DFT results

bare (010) surface of NiSi (space group Pnma, b < a and b < c), C atom (bonded to H and 2 C, and to Si of the surface) of intact adsorbed CoCp(CO)2, surface coverage 0.89 nm⁻² / r2SCAN ΔSCF on r2SCAN+rVV10 geometries (remark: its lab check passed, but had no case like this; the thin slab distorts; the surface is metastable, as it has a lower form; partly dissociated, with a bond stretched by over 18%; a bond of the surface opens) / core-level C 1s binding energy (from the Fermi level, calibrated to one measured line) 284.19 eV
MoCl4(ads) on Cl-precovered Mo(110) with an Cl areal density of 5.3 × 10^14 cm⁻², 1.12 nm² surface supercell / optB88-vdW//rev-vdW-DF2 (remark: the same calculation in rev-vdW-DF2 missed its lab check on clean surfaces; the layer rearranges into a higher form than its reference, and a lower one may exist; it may split as it lands; an adsorbed state may be short-lived) / change in adsorption energy from the clean surface (positive if weaker) 1.48 eV
Co(CO)2(ads) → Co(CO)(ads) + CO(ads) on CoSi2(111) with Si termination / harmonic transition-state theory on r2SCAN+rVV10//rev-vdW-DF2 (remark: the same calculation in rev-vdW-DF2 missed its lab check on barriers) / log10 of the forward rate constant in s⁻¹ (200 °C) 12.4 / log10 of the forward rate constant in s⁻¹ (300 °C) 12.5 / log10 of the forward rate constant in s⁻¹ (400 °C) 12.5 / log10 of the backward rate constant in s⁻¹ (300 °C, per site at unit coverages) 8.1
pristine TiN(100) surface, etch step *NH2 + *NH → *N + NH3(g) (NH3 forming from NH2 and a neighbouring NH; once the site has reacted with 3 HCl), surface unit cell of 1.16 nm² / r2SCAN+rVV10 (remark: not checked against measurements; a higher saddle may lie on the way; its electronic state is in doubt; the initial surface may have a lower form; the saddle covers only a later part of the step; the saddle covers only part of the step) / reverse barrier (from the adsorbed products) 1.51 eV
amorphous InGaZnO4 of low density (4.75 g/cm³), Ga atom (bonded to 4 O; 2.45 Å from the defect) at interstitial H (charge +1; as a hydroxyl; nearest metals Ga at 2.4 Å, In at 2.7 Å, Ga at 3.3 Å, Zn at 3.5 Å and Ga at 3.7 Å) / DFT (r2SCAN) (remark: not checked against measurements; a learned potential made the glass; without the cell's charged background, about 0.2 eV higher per unit of positive charge; with the core hole its sign may differ) / initial-state Ga 1s binding-energy shift (relative to its element's mean in the defect-free film) 0.56 eV / initial-state Ga 1s binding-energy shift (relative to the same atom without the defect) 0.46 eV
hydroxylated (101) surface of α-cristobalite SiO2, 4.9 OH nm⁻², all single silanols, reaction O-H* + YCp3 → O-Y(C5H5)2* + CpH (first ligand exchange), surface cell area 1.63 nm² / transition-state theory on rev-vdW-DF2//r2SCAN+rVV10 (remark: r2SCAN+rVV10 missed its lab check on barriers; the products lie above the transition state) / log10 of the rate constant of crossing the barrier in s⁻¹ (from the adsorbed state, 100 °C) 6.6 / log10 of the rate constant of crossing the barrier in s⁻¹ (from the adsorbed state, 200 °C) 7.9 / log10 of the rate constant of crossing the barrier in s⁻¹ (from the adsorbed state, 300 °C) 8.8 / log10 of the rate constant of crossing the barrier in s⁻¹ (from the adsorbed state, 400 °C) 9.4
IrO2 (P42/mnm), H migration by the interstitial mechanism, at the highest saddle for diffusion in three dimensions, H next to 1 O / DFT (r2SCAN) / shortest H-O distance 1.03 Å / distance of H from the nearest ideal O site 1.00 Å / length of H's hop 2.53 Å
gaseous WF2Cl3, name: trichlorodifluorotungsten / ωB97X-D3(BJ) / Hirshfeld charge on the W atom 0.70 e / Hirshfeld charge on each F atom -0.14 e / least positive Hirshfeld charge on one Cl atom -0.17 e / most positive Hirshfeld charge on one Cl atom -0.06 e / Hirshfeld spin population on the W atom 0.73 / Hirshfeld spin population on each F atom 0.00
gaseous Lu, name: lutetium atom / ωB97M-V//ωB97X-D3(BJ) (remark: not checked against measurements; an atom's spin-orbit lowering may be too small) / adiabatic ionization energy 5.27 eV
α-Al2O3 (R-3c), P_O, N_defect = 1e20 cm^-3, charge state -1, free-carrier scattering omitted / r2SCAN + T-matrix and Boltzmann transport (remark: this method missed its lab check on dopants that give free carriers; the defect's scattering is probably a little low) / mean phonon-defect scattering rate from the force-constant change alone (2 THz) 1.3 ns⁻¹ / mean phonon-defect scattering rate from the force-constant change alone (3 THz) 7.6 ns⁻¹ / mean phonon-defect scattering rate from the force-constant change alone (4 THz) 33 ns⁻¹ / mean phonon-defect scattering rate from the force-constant change alone (6 THz) 240 ns⁻¹ / mean phonon-defect scattering rate from the force-constant change alone (8 THz) 210 ns⁻¹ / mean phonon-defect scattering rate from the force-constant change alone (12 THz) 220 ns⁻¹
amorphous oxide with a metal composition of In:Ga:Zn = 1:2:1, Ga atom (neighbours O at 1.88, 1.89 and 1.91 Å; nearest metal Zn at 2.82 Å; 1.59 Å from the defect) with the most spin in its sphere at an O vacancy (charge +1; the missing O was bonded to 1 In and 2 Ga; nearest metals Ga at 1.6 Å, Ga at 2.8 Å, In at 2.8 Å, In at 2.9 Å and Zn at 3.2 Å) / LAK on r2SCAN geometries (remark: a learned potential made the glass; this form is never the stable one in HSE06) / net s spin on the atom (in its PAW sphere) 0.169 electrons / net p spin on the atom (in its PAW sphere) 0.125 electrons / net d spin on the atom (in its PAW sphere) -0.004 electrons
perovskite phase of CaSnO3, Pnma (No. 62), zero-stress lattice, pseudocubic setting a ≤ b ≤ c, mechanically clamped single domain at 0 K / r2SCAN+rVV10 with PBEsol's Born charges and ε∞ / static permittivity along a 20.5 / static permittivity along b 14.1 / static permittivity along c 14.1
W(110) (clean surface), reaction [S]* + Hf(OiPr)4 → OiPr* + [S]Hf(OiPr)3* (Hf(OiPr)4 = tetraisopropoxohafnium) at a full inhibitor layer of butanethiol (bound by BuSH → C4H9* + S* + ½ H2; 2.7 per nm²), 1.48 nm² surface unit cell / r2SCAN+rVV10 (remark: an unconfirmed saddle) / reacting Hf-S distance at the transition state 3.63 Å / reacting Hf-O distance at the transition state 2.09 Å / reacting O-W distance at the transition state 2.84 Å
amorphous oxide with a metal composition of In:Ga:Zn = 10:1:1, O atom (bonded to 3 In and 1 Ga at 1.89 to 2.31 Å), pristine, quenched model 3 / r2SCAN with semicore states (remark: such values missed their lab check; a learned potential made the glass; the sign means little, as η is near 1) / quadrupole coupling C_Q of ¹⁷O -2.18 MHz
the reaction CH2CHCHC* → CHCHCHC* + H* on Si-terminated hexagonal MoSi2(10-11) / RPBE//rev-vdW-DF2 (remark: the barrier may be too low, as DFT didn't follow the whole path) / activation barrier from the adsorbed reactant 0.93 eV
the gas-phase dissociative ionization e⁻ + SbHMe2 → SbHMe⁺ + CH3 + 2 e⁻ / CCSD(T)//ωB97X-D3(BJ) (remark: not checked against measurements) / thermochemical threshold energy at 0 K 10.41 eV